{"compound": "IrEuBa2O6", "space_group": "C2/m", "method": "HSE", "calculated E_gap [eV]": 0.76}